DFT results

gas-phase dissociation B(O)Me⁺ → BO⁺ + CH3; ωB97M-V//ωB97X-D3(BJ) (remark: not checked against measurements); ΔE_diss(0 K) 6.00 eV
Si0.5Ge0.5(100)-(2×1), with one H on each dimer atom, PCl3 adsorbed, 1.22 nm² cell; r²SCAN+rVV10 (remark: one random arrangement of the alloy); adsorption-induced change in cell dipole moment, positive with the positive end outward -0.10 e Å; ΔE_ZPE of adsorption 0.01 eV; entropy of adsorption in the harmonic approximation at 250 °C and 1 bar -148 J/(mol K)
gaseous AlMe2(SiCl3); PBE0-D3(BJ); d(Al-C), centre to ligand 1.945 Å; d(Al-Si), centre to ligand 2.465 Å; q_IAO of the central Al 0.92 e; QTAIM charge on the central Al 2.21 e
H-transfer step from adsorbed CH3C(CH2)NH2 to the Cu(111) surface, CH3C(CH2)NH2* → CH2C(CH2)NH2* + H*; rev-vdW-DF2 (remark: not checked against measurements); ΔE_rxn (species adsorbed separately) 0.37 eV
OH-terminated amorphous TiO2 (4.1 OH nm⁻²), reaction C6H11* + H2 → C6H12 + H* at a full inhibitor layer of 3-hexyne (bound by hexyne + H* → C6H11*; 2.7 per nm²), simulation cell cross-section 1.46 nm²; r²SCAN+rVV10 (remark: one patch of a glass that a learned potential made); d(H–O) of the new bond in the product 0.97 Å
gas-phase dissociative electron attachment e⁻ + PbMe4 → PbMe3 + CH3⁻; PBE0-D3(BJ)//ωB97X-D3(BJ) (remark: not checked against measurements); thermochemical threshold at 0 K 2.44 eV
second transition state in the aqueous cleavage of the Si-O bond of Si((CH2)3NH2)(OH)2-OSiH3 (a cluster model of a low-k film or a silane's monolayer) by OH⁻, 3 further explicit waters, etchant at 1 mol/L, associative path; at this point: Si-O breaks; B3LYP-D4/C-PCM; distance between the central Si and the leaving O 2.308 Å; abs(ν_imag) 178 cm^-1
pair of neutral Rh and Ta atoms in vacuum, lowest electronic state found, relative to the separated-atom limit; scalar-relativistic PBE0 (remark: not checked against measurements); two-body interaction energy at 0.8 Å separation 633.7 eV; two-body interaction energy at 0.9 Å separation 370.4 eV; two-body interaction energy at 1 Å separation 219.3 eV
non-crystalline In–Ga–Zn oxide with [In]:[Ga]:[Zn] = 2:1:3, Zn atom (bonded to 5 O; to 6 O without the defect; 2.51 Å from the defect) at an O vacancy (charge +2; the missing O was bonded to 2 In and 2 Zn; nearest metals Zn at 2.5 Å, Zn at 2.5 Å, In at 2.5 Å, In at 3.0 Å and Zn at 3.1 Å); LAK on r²SCAN geometries (remark: such values missed their lab check; a learned potential made the glass); QCC C_Q for Zn-67 21.4 MHz
the first transition state in the aqueous cleavage of the In-As bond of In(OH)2(H2O)-AsH2 (a cluster model of InAs) by acid hydrolysis with H3O⁺, 3 further explicit waters, etchant at 1 mol/L, hydrolysis; at this point: 3 H transfers; B3LYP-D4/C-PCM; distance between the central In and the leaving As 2.573 Å; abs(ν_imag) 989 cm^-1
the gas-phase dissociation Mg(iPr-amd)⁻ → Mg + iPr-amd⁻, iPr-amd: N,N'-diisopropylacetamidinato; ωB97M-V//ωB97X-D3(BJ) (remark: not checked against measurements); ΔE_diss(0 K) 0.97 eV
AlH(CH3)Cl adsorbed on Al/Sc-terminated Al3Sc(111); rev-vdW-DF2 (remark: this method missed its lab check on binding energies; some starts fell apart, so it may be short-lived); Gibbs adsorption energy within the harmonic approximation at 200 °C and 10 Pa -0.39 eV; Gibbs adsorption energy within the harmonic approximation at 300 °C and 10 Pa -0.13 eV; Gibbs adsorption energy within the harmonic approximation at 400 °C and 10 Pa 0.13 eV
clean Al(111) surface, Cl atom (in Cl4Mo; bonded to Mo, and to Al of the surface; one of 2 alike) of the adsorbed product of the step MoCl5 → MoCl4* + Cl*, at a coverage of 0.91/nm²; r²SCAN on r²SCAN+rVV10 geometries (remark: the product may have lower forms); ground-state Bader charge of Cl -0.74 e; Bader charge of Cl with the core hole (hole charge included) -0.11 e; Bader electron gain ΔN of the adsorbate in response to core ionization (overestimates the transferred charge) 0.56
InGaZnO4 in P2/m, monoclinic, Ga_Zn-Zn_Ga, Ga and Zn ordered in rows, charge +1, spin 1/2, about C1 symmetry, nucleus: O with 1 Ga at 1.95 Å and 2 Zn at 2.04 to 2.07 Å, with the most spin; HSE; ¹⁷O A_iso -51.5 MHz; axial component of the ¹⁷O hyperfine tensor, (A∥ − A_iso)/2 -115 MHz; oxygen-17 quadrupole coupling constant (QCC) -11.7 MHz; nuclear quadrupole coupling asymmetry η 0.20; integrated spin magnetization in the atom's Voronoi volume 0.749 electrons; s-orbital spin population in the atom's PAW sphere 0.012 electrons
CuAu-I Ga0.5Al0.5As, Cu_i, ordered alloy, under the most favorable growth conditions for the defect, Δμ_Cu = 0 eV relative to the elemental phase; r²SCAN with HSE06 band edges (remark: a lower state may be missing; not checked against measurements); ΔEf(q = +1) with the Fermi energy at the VBM 0.60 eV; ΔEf(q = 0) with the Fermi energy at the VBM 2.34 eV; ΔEf(q = -1) with the Fermi energy at the VBM 4.24 eV; ΔHf (EF = E_VBM + Eg/2) 1.52 eV
gas-phase dissociation Se(iPr)Cl → Se(iPr) + Cl; PBE0-D3(BJ)//ωB97X-D3(BJ) (remark: not checked against measurements); 0 K bond dissociation energy 2.75 eV
pair of neutral Mg and Hg atoms in vacuum, lowest electronic state found, positive when Hg carries the partial positive charge; scalar-relativistic r²SCAN; electric dipole moment at an internuclear distance of 2 Å 0.80 D; electric dipole moment at an internuclear distance of 2.2 Å 0.63 D; electric dipole moment at an internuclear distance of 2.4 Å 0.45 D; electric dipole moment at an internuclear distance of 2.6 Å 0.29 D; electric dipole moment at an internuclear distance of 2.8 Å 0.15 D; electric dipole moment at an internuclear distance of 3 Å 0.03 D
zincblende SiC, Ga_C, q = +2, S = 3/2, without phonon–carrier scattering, n_def = 1×10²⁰ cm⁻³; PBEsol (partly with r²SCAN force constants) + T-matrix and Boltzmann transport (remark: the same calculation in r2SCAN missed its lab check on dopants that give free carriers; the defect's scattering is probably a little low; leaves out scattering by the defect's spin or reorientation; may not be converged in the phonon mesh; from a small supercell, whose images affect the defect strongly); κL reduction at 300 K 61 %; increase in inverse thermal conductivity at 300 K 3.2 m K/kW
oxygen vacancy near the a-HfO2/a-InGa3Zn2O8 interface, site in the amorphous InGa3Zn2O8 film, 6.3 Å off interface 2, bonds to 3 gallium and 1 zinc; TASK (remark: one site in one model; a nearby site is lower; a lower state of another sort isn't counted; a lower structure may be missing; the same calculation in HSE06 missed its lab check); effective correlation energy U_eff at charge state +1 -1.22 eV
OH-terminated amorphous SiO2 (4.1 OH nm⁻²), reaction O-H* + MoOF4 → O-MoF4(OH)*, simulation cell cross-section 1.45 nm²; optB88-vdW//r²SCAN+rVV10 (remark: r2SCAN+rVV10 missed its lab check on barriers; one patch of a glass that a learned potential made; the slab has a lower form); activation energy from the adsorbed state 0.67 eV; saddle-point energy relative to the isolated reactants -0.31 eV
non-crystalline In–Ga–Zn oxide with [In]:[Ga]:[Zn] = 1:3:6, O atom (neighbours Zn at 1.86 Å (which has 3 O), Ga at 1.89 Å (4 O), Zn at 1.95 Å (3 O), Zn at 2.17 Å (3 O); 2.7 Å from the defect) at an O vacancy (charge 0; the missing O was bonded to 1 Ga and 2 Zn; nearest metals Zn at 1.6 Å, Ga at 1.6 Å, Zn at 2.2 Å, Zn at 2.6 Å and Ga at 3.3 Å); LAK on r²SCAN geometries (remark: such values missed their lab check; a learned potential made the glass); ¹⁷O C_Q 2.50 MHz; asymmetry parameter of the nuclear quadrupole interaction 0.88
GeO2 in the amorphous state, reaction Ge-O + H2O → Ge-OH + H-O of one molecule with one Ge-O bond, at one 1.77 Å bond picked for a low transition state and for a low product, with the attacked Ge bonded to 4 O, and the leaving O to 2 Ge at an angle of 114° to the bond, at the transition state; r²SCAN+rVV10 (remark: a learned potential made the glass); ν_imag (rest of the glass frozen) 898 cm^-1; Ge···O separation of the attacked centre and the leaving atom 2.06 Å; Ge–O distance (attacked atom to the molecule's O) 1.89 Å; O–H distance (O from the molecule, H the transferred atom) 1.21 Å; d(O_leaving–H_transferred) 1.23 Å
amorphous Si3N4 with 4.3 NH2 and 4.3 NH per nm², reaction N-H* + Ru(acac)3 → N-Ru(acac)2* + Hacac (Ru(acac)3 = tris(acetylacetonato)ruthenium) at a full inhibitor layer of acetic acid (bound by AcOH + NH2* → C2H3O2* + NH3; 4.3 per nm²), less one molecule per cell,, 1.16 nm² cell; rev-vdW-DF2//r²SCAN+rVV10 (remark: not checked against measurements; from a constrained structure, not a true saddle; its edge-sharing tetrahedra may be unusually reactive; one patch of a glass that a learned potential made; the slab has a lower form); saddle-point energy relative to the isolated reactants 1.74 eV; activation energy from the adsorbed state 2.80 eV; change in transition-state energy on inhibition, inhibited minus uninhibited, most favourable site on each surface 1.14 eV
amorphous HfO2 with 6.7 OH per nm², MoCl5 adsorbed on a full inhibitor layer of acetylacetone (enol) (bound by Hacac + OH* → C5H7O2* + H2O; 3.3 per nm²), less one molecule per cell,, 1.19 nm² cell; optB88-vdW//r²SCAN+rVV10 (remark: not checked against measurements; one patch of a glass that a learned potential made); adsorption energy of the intact molecule, negative when bound -0.97 eV
gas-phase dissociative electron attachment e⁻ + ZnCl(OiPr) → Zn(OiPr) + Cl⁻; B2GP-PLYP-D3(BJ)//ωB97X-D3(BJ) (remark: not checked against measurements); thermochemical threshold at 0 K 0.91 eV
oxygen vacancy in amorphous In–Zn–O (In:Zn = 1:3), electron chemical potential at the CBM, 27 sampled sites that can bind excess electrons; DD-PBE0 (remark: a learned potential made the glass; not checked against measurements); percentage of sites favoring the 0 charge state energetically 59 %; percentage of sites favoring the +2 charge state energetically 41 %
Si in Fd-3m, cubic, cleavage along a (110) plane doped with Ge at Si sites, 1.19 Ge atoms/nm² (1 per 4 primitive surface cells), charge-neutral supercell, cleaved between atomic layers 1.92 Å apart; r²SCAN (remark: not checked against measurements); change in relaxed work of separation per Ge atom (bulk-to-surface segregation energy, negative if embrittling) -0.32 eV; relative change in relaxed cleavage energy compared with the pristine crystal -1.8 %; Griffith work of fracture after relaxation (both fracture surfaces together) 3.41 J/m2
wurtzite GaN, V_N-H_i, charge 0, atom: Ga with 1 H at 1.67 Å and 3 N at 1.92 to 1.93 Å, 1.7 Å from the defect; PBEsol ΔSCF on r²SCAN geometries (remark: such values missed their lab check, which had only other elements); EB(Ga 2p) − EB(Ga 2p, perfect crystal) 0.28 eV
amorphous Ga-Zn oxide (Ga:Zn = 5:1), H atom (neighbours Ga at 1.62 Å (which has 3 O), Zn at 1.79 Å (3 O); nearest O at 2.58 and 2.61 Å) at an O vacancy holding one H (charge 0; as H on metal; the missing O was bonded to 2 Ga and 1 Zn; nearest metals Ga at 1.8 Å, Ga at 2.0 Å, Zn at 2.4 Å, Ga at 3.1 Å and Ga at 3.1 Å); r²SCAN (remark: not checked against measurements; a learned potential made the glass; this form is never the stable one in HSE06); isotropic hyperfine coupling a_iso(¹H) 6.3 MHz; weakest principal hyperfine coupling to the hydrogen-1 nucleus 4.1 MHz; principal value of A(¹H) with the second-largest magnitude 5.0 MHz; largest-magnitude principal value of the ¹H hyperfine tensor 9.9 MHz
Ir(111) surface with a 1/4 ML (2×2) oxygen overlayer in fcc hollow sites, O atom (bonded to C and Al, and to Ir of the surface) of intact adsorbed AlMe2(OiPr), at a coverage of 0.98/nm²; RPBE ΔSCF on r²SCAN+rVV10 geometries (remark: not checked against measurements; at best metastable, as a reacted form is lower); core-level O 1s binding-energy shift (relative to O bonded to C and Al in gaseous AlMe2(OiPr), after adding the adsorbate-free surface's work function) -0.60 eV
gas-phase ion-pair formation e⁻ + GaMe2(dmp) → GaMe2⁻ + dmp⁺ (rearranged) + e⁻, dmp: 3-dimethylaminopropyl; PBE0-D3(BJ)//ωB97X-D3(BJ) (remark: not checked against measurements); thermochemical threshold at 0 K 7.83 eV
non-crystalline In–Ga–Zn oxide with [In]:[Ga]:[Zn] = 1:1:2, In atom (with a share of the trapped electrons; neighbours O at 2.13, 2.13 and 2.26 Å; nearest metal Zn at 2.71 Å; 2.75 Å from the defect) at interstitial H (charge -1; as a hydroxyl; nearest metals In at 2.5 Å, In at 2.6 Å, In at 2.8 Å, Zn at 2.8 Å and Ga at 3.0 Å); r²SCAN ΔSCF (remark: not checked against measurements; a learned potential made the glass; metals trap two of the electrons, and in HSE06 such forms are almost never as stable as charge +1; includes a lasting rearrangement of the glass; without the cell's charged background, about 0.2 eV higher per unit of positive charge); In 3d XPS binding energy shift vs. the mean over In atoms in the defect-free film -0.48 eV